At the HISS level, AgBiSb₂Te₄ in No. 139 (remark: doubtful: the cell and its end members may not have kept one structure) shows an enthalpy of mixing ΔH_mix from the I4/mmm end members AgSb₃Te₄ and AgBi₃Te₄ of 0.316 meV per atom.
According to HSE, AgBi₂SbTe₄ in No. 139 (remark: doubtful: the cell and its end members may not have kept one structure) has an enthalpy of mixing ΔH_mix from the I4/mmm end members AgSb₃Te₄ and AgBi₃Te₄ of 6.298 meV per atom.